Simulation summary

ZnFeF<sub>5</sub> (space group P2<sub>1</sub>/c, monoclinic)
functional: r²SCAN+U shifted to the HSE06 gap
refractive index at 589 nm nearly normal to the ab plane: 1.54
principal refractive index at 589 nm (8° from a): 1.57
refractive index along the b axis at 589 nm: 1.57

Ca2GeS4 (space group Ama2)
functional: r²SCAN shifted to the HSE06 gap
refractive index n along [100] at λ = 589 nm: 2.31
refractive index along the b axis at 589 nm: 2.30
refractive index for 589 nm light polarised parallel to the c-axis: 2.36

BiOF (space group Pnma, orthorhombic)
functional: r²SCAN shifted to the HSE06 gap
refractive index n along [100] at λ = 589 nm: 2.14
refractive index along the b axis at 589 nm: 2.27
refractive index for 589 nm light polarised parallel to the c-axis: 2.13
experiment: BiOF (zavaritskite, P4/nmm): refractive index 2.213 (at 589 nm, in the basal plane), refractive index 2.213 (at 589 nm)

C<sub>5</sub>H<sub>5</sub>BF<sub>3</sub>NO (space group P-1, triclinic)
functional: r²SCAN+rVV10 shifted to the HSE06 gap
principal refractive index at 589 nm (43° from a): 1.45
n (λ = 589 nm, E at 4° to c): 1.69
refractive index at 589 nm for light polarized at 37° to b: 2.18

AgGa<sub>5</sub>Se<sub>4</sub>S<sub>4</sub> (space group P-42m, tetragonal)
functional: r²SCAN shifted to the HSE06 gap
real part of the refractive index at 589 nm with the electric field perpendicular to c: 2.67
refractive index for 589 nm light polarised parallel to the c-axis: 2.72

RbLi2InCl6 (space group R-3)
functional: r²SCAN+rVV10 shifted to the HSE06 gap
real part of the refractive index at 589 nm with the electric field perpendicular to c: 1.67
refractive index for 589 nm light polarised parallel to the c-axis: 1.66

KPbAs (space group P6<sub>3</sub>mc, hexagonal)
functional: r²SCAN shifted to the HSE06 gap+SOC
real part of the refractive index at 589 nm with the electric field perpendicular to c: 4.03
refractive index for 589 nm light polarised parallel to the c-axis: 2.87

Li<sub>2</sub>NiMn(PO<sub>4</sub>)<sub>2</sub> (space group P2<sub>1</sub>/m, monoclinic)
functional: r²SCAN+U shifted to the HSE06 gap
refractive index along the b axis at 589 nm: 1.70
n (λ = 589 nm, E at 32° to c): 1.71
principal refractive index at 589 nm (32° from a): 1.71

Na<sub>3</sub>TeCl<sub>7</sub> (space group Cm, monoclinic)
functional: r²SCAN+rVV10 shifted to the HSE06 gap
n (λ = 589 nm, E at 25° to c): 1.94
principal refractive index at 589 nm (14° from a): 1.96
refractive index along the b axis at 589 nm: 2.01

Na2MnP5O15 (space group P21/m)
functional: r²SCAN+U shifted to the HSE06 gap
principal refractive index at 589 nm (41° from a): 1.57
refractive index along the b axis at 589 nm: 1.59
n (λ = 589 nm, E at 27° to c): 1.65

Zn<sub>4</sub>InGaO<sub>7</sub> (space group P6<sub>3</sub>/mmc, hexagonal)
functional: r²SCAN shifted to the HSE06 gap
real part of the refractive index at 589 nm with the electric field perpendicular to c: 1.99
refractive index for 589 nm light polarised parallel to the c-axis: 1.98

KRhP4O12 (space group C2/m)
functional: r²SCAN shifted to the HSE06 gap
principal refractive index at 589 nm (34° from a): 1.60
refractive index along the b axis at 589 nm: 1.60
n (λ = 589 nm, E at 22° to c): 1.67

Nb<sub>2</sub>Te<sub>6</sub>I (space group P2<sub>1</sub>/c, monoclinic)
functional: r²SCAN+rVV10 shifted to the HSE06 gap
principal refractive index at 589 nm (36° from a): 3.71
refractive index along the b axis at 589 nm: 4.11
n (λ = 589 nm, E at 14° to c): 4.26

Ru(Se<sub>2</sub>O<sub>5</sub>)(SeO<sub>4</sub>) (space group Cc, monoclinic)
functional: r²SCAN shifted to the HSE06 gap
n (λ = 589 nm, E at 20° to c): 2.09
refractive index along the b axis at 589 nm: 2.11
principal refractive index at 589 nm (17° from a): 2.27

In<sub>11</sub>Sb<sub>3</sub>O<sub>24</sub> (space group P1, triclinic)
functional: r²SCAN shifted to the HSE06 gap
n (λ = 589 nm, E at 22° to c): 2.06
589 nm index of refraction with vibration direction approximately normal to (100): 2.07
refractive index at 589 nm for light polarized at 42° to b: 2.07

Sr3CoSb2O9 (space group C2/m)
functional: r²SCAN+U shifted to the HSE06 gap
n (λ = 589 nm, E at 4° to c): 2.01
589 nm index of refraction with vibration direction approximately normal to (100): 2.02
refractive index along the b axis at 589 nm: 2.03

ZnTi<sub>2</sub>O<sub>2</sub>(PO<sub>4</sub>)<sub>2</sub> (space group Fdd2, orthorhombic)
functional: r²SCAN shifted to the HSE06 gap
refractive index n along [100] at λ = 589 nm: 1.99
refractive index along the b axis at 589 nm: 1.86
refractive index for 589 nm light polarised parallel to the c-axis: 1.96

NaTl3Mo2O8 (space group P-3m1)
functional: r²SCAN shifted to the HSE06 gap
real part of the refractive index at 589 nm with the electric field perpendicular to c: 2.13
refractive index for 589 nm light polarised parallel to the c-axis: 2.17

RbSrTaS<sub>4</sub> (space group P2<sub>1</sub>/m, monoclinic)
functional: r²SCAN+rVV10 shifted to the HSE06 gap
refractive index at 589 nm nearly normal to the ab plane: 2.19
refractive index along the b axis at 589 nm: 2.23
principal refractive index at 589 nm (4° from a): 2.27

Ba2PrPaS6 (space group P21/c)
functional: r²SCAN+rVV10 shifted to the HSE06 gap
589 nm index of refraction with vibration direction approximately normal to (100): 2.51
n (λ = 589 nm, E at 3° to c): 2.52
refractive index along the b axis at 589 nm: 2.53

AuGaO<sub>2</sub> (space group P6<sub>3</sub>/mmc, hexagonal)
functional: r²SCAN shifted to the HSE06 gap
real part of the refractive index at 589 nm with the electric field perpendicular to c: 3.06
refractive index for 589 nm light polarised parallel to the c-axis: 2.39

FrCuBr2 (space group P42/m)
functional: r²SCAN+rVV10 shifted to the HSE06 gap
real part of the refractive index at 589 nm with the electric field perpendicular to c: 1.68
refractive index for 589 nm light polarised parallel to the c-axis: 1.69

Ba<sub>3</sub>ZnNb<sub>2</sub>O<sub>9</sub> (space group P-3m1, trigonal)
functional: r²SCAN shifted to the HSE06 gap
real part of the refractive index at 589 nm with the electric field perpendicular to c: 2.19
refractive index for 589 nm light polarised parallel to the c-axis: 2.17

Li5WBr8 (space group Cmmm)
functional: r²SCAN+U shifted to the HSE06 gap
refractive index n along [100] at λ = 589 nm: 2.05
refractive index along the b axis at 589 nm: 2.05
refractive index for 589 nm light polarised parallel to the c-axis: 2.06

KScSnF<sub>6</sub> (space group P3, trigonal)
functional: r²SCAN shifted to the HSE06 gap
real part of the refractive index at 589 nm with the electric field perpendicular to c: 1.65
refractive index for 589 nm light polarised parallel to the c-axis: 1.58

BaGa<sub>2</sub>Te<sub>4</sub> (space group Cccm, orthorhombic)
functional: r²SCAN+rVV10 shifted to the HSE06 gap
refractive index n along [100] at λ = 589 nm: 3.40
refractive index along the b axis at 589 nm: 3.03
refractive index for 589 nm light polarised parallel to the c-axis: 3.07

KCaUBr<sub>6</sub> (space group P-31c, trigonal)
functional: r²SCAN+U shifted to the HSE06 gap
real part of the refractive index at 589 nm with the electric field perpendicular to c: 1.78
refractive index for 589 nm light polarised parallel to the c-axis: 1.75

Cs<sub>2</sub>Te<sub>3</sub> (space group Cmc2<sub>1</sub>, orthorhombic)
functional: r²SCAN+rVV10 shifted to the HSE06 gap
refractive index n along [100] at λ = 589 nm: 3.81
refractive index along the b axis at 589 nm: 2.25
refractive index for 589 nm light polarised parallel to the c-axis: 3.70

Sc4N2Se3 (space group C2/m)
functional: r²SCAN shifted to the HSE06 gap
n (λ = 589 nm, E at 51° to c): 2.80
principal refractive index at 589 nm (13° from a): 2.92
refractive index along the b axis at 589 nm: 2.97

TlCuGa<sub>2</sub>Br<sub>8</sub> (space group P-3, trigonal)
functional: r²SCAN+rVV10 shifted to the HSE06 gap
real part of the refractive index at 589 nm with the electric field perpendicular to c: 2.06
refractive index for 589 nm light polarised parallel to the c-axis: 2.05

Ca2Zn2As3 (space group C2/m)
functional: r²SCAN shifted to the HSE06 gap
refractive index along the b axis at 589 nm: 3.56
principal refractive index at 589 nm (7° from a): 3.63
refractive index at 589 nm nearly normal to the ab plane: 4.09

C<sub>15</sub>H<sub>14</sub>BrNO<sub>2</sub> (space group P-1, triclinic)
functional: r²SCAN+rVV10 shifted to the HSE06 gap
principal refractive index at 589 nm (45° from a): 1.63
refractive index at 589 nm for light polarized at 19° to b: 1.85
n (λ = 589 nm, E at 47° to c): 2.01